Computed values

trigonal FeNiAs (P31m), neutral missing arsenic atom (next to 6 Fe and 3 Ni), 27-atom supercell, referenced to the pure elements by DFT-r2SCAN (remark: not the ground state) -> formation energy 1.16 eV